formula  space group  case  functional  remark  result
Rh(CH2CHCH2)(CO)2* → Rh(CH2CHCH)(CO)2* + H* on the Si-terminated MnP-type RhSi(011) surface (b < a < c setting) with 12.6 Si nm⁻² preadsorbed  -  1.58 nm² surface supercell  r2SCAN+rVV10//rev-vdW-DF2  the same calculation in rev-vdW-DF2 missed its lab check on clean surfaces' barriers; an adsorbed state may be short-lived; the surface itself rearranges; the search may have missed a lower arrangement of the layer  activation barrier from the adsorbed reactant 1.16 eV
corundum (Al2O3)  -  Y–Zn complex (Y_{Al}–Zn_{Al}), ground-state structure at each charge state q  HSEsol  its two charges lie on unlike sites or axes; not checked against measurements  transition level above valence band (0/-1) 1.28 eV; pressure coefficient of the transition level's height above the valence band (0/-1) 10 meV/GPa; pressure coefficient of the transition level's depth below the conduction band (0/-1) 39 meV/GPa
AlOs  Pm-3m  vacancy-mediated Y diffusion, at an Al lattice site with a paired Al vacancy, rich limits bounded by the pure elements or by spontaneously forming vacancies, no competing compounds included  RPBE on r2SCAN geometries  the same calculation in r2SCAN missed its lab check; an upper bound; diffusion in real samples may be far faster  activation energy of diffusion with equilibrium vacancies (Os-rich) 5.40 eV; activation energy of diffusion with equilibrium vacancies (Al-rich) 6.12 eV
TiAl3  I4/mmm  substrate-free layer, 1.83 nm thick, parallel to the (101) plane, D0_22, 21-layer slab, both surfaces Al-terminated, cleavage plane 0.87 Å above the next Al plane, T = 300 K, transport along [1-1-1]  RPBE on rescaled r2SCAN geometries  not checked against measurements  ballistic conductance per width (Fermi level shifted by -0.2 eV) 11.7 G₀/nm; ballistic conductance per width (Fermi level shifted by -0.1 eV) 10.8 G₀/nm; ballistic conductance per width (Fermi level shifted by +0.1 eV) 8.18 G₀/nm; ballistic conductance per width (Fermi level shifted by +0.2 eV) 6.93 G₀/nm
initially bare TiN(100), after adsorbing 1.4 I per nm²  -  reaction HI(g) → I(surface) + 1/2 H2(g), 0.71 nm² cell  r2SCAN+rVV10  not checked against measurements  mean reaction energy (from zero up to this coverage) -2.07 eV
thermal ALD of ScSi on Sc/Si-terminated ScSi(010) (axes c < a < b) from Sc(Me-amd)3, then Si2H6  -  doses: 10 Pa for 2 s then 100 Pa for 10 s, with 5 s purges, Me-amd: N,N'-dimethylacetamidinate  a mean-field microkinetic model on optB88-vdW//rev-vdW-DF2 (worse than guessing on published processes)  this model missed its lab check; the model has no silicide that is richer in Si; the model has no sink for the precursor's carbon, so any that stays limits growth; no growth of ScSi, with solid SiC favoured; that may be false, as this functional puts deposition too far uphill  net Sc growth per cycle (400 °C) 0.00 atoms/nm²
c-BN  -  Mg–O complex (Mg_{B}–O_{N}), charge state 0  DFT (r2SCAN)  such values missed their lab check, which had only other elements  initial-state B 1s binding-energy shift from the perfect crystal (mean over 3 atoms 2.0 Å from the defect's centre) 1.02 eV
GaP  -  Au-on-Ga substitution (Au_{Ga}), charge +1, spin 3/2, about Td symmetry, nucleus: P with 3 Ga at 2.36 to 2.37 Å and 1 Au at 2.42 Å, 2.42 Å from the atom with the most spin, mean of 4 alike  DD-PBE0 on HSE06 geometries  the ground state is unsure; the isotropic part lacks core polarization  isotropic ³¹P hyperfine coupling a 37.1 MHz; axial ³¹P hyperfine coupling b (A∥ = a + 2b) 28.7 MHz
antiparallel bilayer of CdI2-type ZnBr2 on GaSe with its upper layer shifted 1/6 of the cell's long diagonal from AbbA AcB stacking  -  notation read upward, anions as capital letters, coherently strained to a shared lattice, AbbA-BaC at 1/3  r2SCAN+rVV10  not checked against measurements  energy relative to AbbA BaC stacking 36.39 meV per unit cell; interlayer spacing between the facing atomic planes 3.649 Å; electrostatic potential step (vacuum above minus below) 46.4 mV
aqueous protolytic equilibrium [Co(CH2N5)(H2O)5]²⁺ ⇄ [Co(CH2N5)(OH)(H2O)4]⁺ + H⁺  -  ligand, in any protonation state: 5-aminotetrazolate  r2SCAN-D4/SMD//B3LYP-D4 with no outer waters and a literature proton hydration energy  the same calculation in ωB97M-V/SMD missed its lab check; the method's mean absolute error on like measurements is 4.0 log units; a ligand is largely a radical, so the oxidation state is only formal; a structure keeps a stray imaginary mode  pKa at 25 °C -3.5
4H-SiC  -  Al–Ti complex (Al_{Si}–Ti_{Si}), 4H polytype, charge -1, on the Si site with 4 C at 1.89 to 1.90 Å and the Si site with 4 C at 1.88 to 1.89 Å, atom: Ti with 4 C at 1.97 to 2.02 Å, part of the defect  PBEsol ΔSCF on r2SCAN geometries  such values missed their lab check, which had only other elements  core-level Ti 2p binding-energy shift (relative to Ti on Si's site at charge 0) -0.52 eV
the reaction Ni(EtCp)2* → Ni(cyclo[C(CHCH3)CHCHCHCH])(EtCp)* + H* on Al/Ni-terminated NiAl(110) precovered with 21.9 Ni per nm²  -  1.64 nm² cell  optB88-vdW//rev-vdW-DF2  the same calculation in rev-vdW-DF2 missed its lab check on clean surfaces' barriers; the program warned about an electronic state  activation barrier from the adsorbed reactant 0.71 eV; energy of the transition state relative to the gas-phase reactant -1.71 eV
Y/F co-substituted polar orthorhombic HfO2, Y at 3.12% of the cation sublattice and F at 1.56% of the anion sublattice  -  at zero stress, single quasirandom Hf31YO63F supercell without domain walls, tensor axes: 1 long axis, 3 along P (P = 0 in fluorite)  DFT (PBEsol)  not checked against measurements  elastic constant C11 386 GPa; elastic constant C22 394 GPa; elastic constant C33 385 GPa; elastic constant C23 131 GPa; elastic constant C13 117 GPa; elastic constant C12 152 GPa
reaction MoCp(CO)2(NO)* + O* → MoCp(CO)(NO)* + CO2* on Mo(111)  -  -  harmonic transition-state theory on r2SCAN+rVV10//rev-vdW-DF2  the same calculation in rev-vdW-DF2 missed its lab check on barriers; an adsorbate's ring lies on the surface, and has nearly left its metal; a much lower path may exist; the path's real top is probably higher; only an estimate, as no saddle converged  log10 of the forward rate constant in s⁻¹ (200 °C, per site at unit coverages) -17.4; log10 of the forward rate constant in s⁻¹ (300 °C, per site at unit coverages) -12.2; log10 of the forward rate constant in s⁻¹ (400 °C, per site at unit coverages) -8.5
clean Ta(110)  -  ordered monolayer of the sulfonic acid C6H6O3S (R-SO3H → RSO3* + ½ H2, R = phenyl), surface density 4.35 molecules per nm², 2 in each cell  r2SCAN+rVV10 on rev-vdW-DF2 geometries  this kind of calculation missed its lab check; such changes were mostly too negative; its size may be too small, as electrons may leak into the layer  change in work function on coating -3.36 eV
amorphous In-Ga oxide (In:Ga = 3:1)  -  In atom (bonded to 5 O; to 6 O without the defect; 3.32 Å from the defect) at an O vacancy holding two H (charge 0; as two H on metals; the missing O was bonded to 3 In and 1 Ga; nearest metals In at 2.1 Å, Ga at 2.2 Å, In at 2.3 Å, In at 2.4 Å and In at 3.3 Å)  DFT (r2SCAN)  such values missed their lab check, which had only other elements; a learned potential made the glass; the sign means little, as η is near 1  quadrupole coupling C_Q of ¹¹⁵In 193 MHz; field-gradient asymmetry η 0.96
ZrB2  P6/mmm  Pt-on-Zr substitution (Pt_{Zr}), element-rich limits at μ_i = μ_i(pure element) or where a vacancy formation energy reaches zero, other compounds neglected  PBEsol on r2SCAN geometries  not checked against measurements; may not be converged with the cell's size  solution energy (Zr-rich, Pt from bulk Pt) 5.59 eV; solution energy (B-rich, Pt from bulk Pt) 2.34 eV
elementary step CH3CH2CH2CH* → CH3CH2CH2C* + H* on Si-terminated MoSi2(10-11) (hexagonal phase)  -  -  optB88-vdW//rev-vdW-DF2  not checked against measurements  reaction energy (each species adsorbed separately) 0.16 eV
a free-standing (011) film of 8 cation layers cut from polar orthorhombic (Pca21) HfO2  -  polar axis c, with 3 × (O replaced by NH) on each face per 37 Å² cell  one-shot HSE06 on r2SCAN+rVV10 orbitals and geometries  not checked against measurements; includes the effect of the field from its faces' net charge; the bare film is only metastable; it may have no barrier to the lower form; only metastable  energy change from the bare film (per O replaced by NH, taking up NH3 and giving off H2O, negative if favorable) 0.902 eV
GaN  P63mc  cleavage along a (10-10) plane doped with In at Ga sites, hexagonal wurtzite, indium sheet concentration 1.51 atoms per nm² or 1 for every 4 primitive 2D cells, uncharged cell, split between atomic planes spaced 1.84 Å, each surface exposing both Ga and N  PBEsol on rescaled r2SCAN geometries  not checked against measurements  change in the rigid work of separation per In atom (from the pure crystal's) -0.47 eV; peak traction (in rigid separation, estimated at r2SCAN's peak opening) 35.3 GPa; relative change in the peak traction (from the pure crystal's, estimated at r2SCAN's peak opening) -2.1 %
Ag  Fm-3m  vacancy-mediated Cd diffusion, Ag-site substitutional–vacancy pair, vacancy also on the Ag site  optB86b-vdW on r2SCAN geometries  the same calculation in r2SCAN missed its lab check on differences between solutes  activation energy of diffusion with equilibrium vacancies 1.56 eV; activation energy of diffusion at a fixed vacancy concentration 0.61 eV
BeO (wurtzite), Mg content 25% of cation sites  -  fully relaxed, one Be36Mg12O48 SQS, lowest unconstrained polarization switching pathway found for 48 f.u.  r2SCAN+rVV10  -  volume per cation site (at the transition state) 16.04 Å³; c/a ratio (at the transition state) 1.600; calculated band gap (at the transition state) 6.0 eV
α-cristobalite SiO2(101) with 4.9 single silanols per nm²  -  reaction O-BH2* + H2O → O-BH(OH)* + H2 (co-reactant's ligand exchange; following O-H* + BH3 → O-BH2* + H2; the grafted B is bonded to one O of the surface), 1.63 nm² cell  r2SCAN+rVV10  -  highest occupied level of the slab (after the step, with any gaseous product gone, relative to vacuum) -7.73 eV; lowest unoccupied level of the slab (after the step, with any gaseous product gone, relative to vacuum) -1.09 eV; change in the cell's outward dipole (after the step, with any gaseous product gone, from the surface before the step) 0.47 e Å
amorphous In-Ga-Zn oxide (In:Ga:Zn = 5:1:3)  -  O atom (of a hydroxyl; neighbours In at 2.20 Å (which has 5 O), In at 2.21 Å (6 O), Zn at 2.38 Å (5 O); H at 0.965 Å; 0.97 Å from the defect) at interstitial H (charge -1; as a hydroxyl; nearest metals Zn at 2.6 Å, Zn at 2.6 Å, In at 2.6 Å, In at 2.6 Å and Ga at 2.7 Å)  LAK ΔSCF on r2SCAN geometries  a learned potential made the glass; metals trap two of the electrons, and in HSE06 such forms are almost never as stable as charge +1; includes a lasting rearrangement of the glass; without the cell's charged background, about 0.2 eV higher per unit of positive charge  core-level O 1s binding-energy shift (relative to its element's mean in the defect-free film) 1.39 eV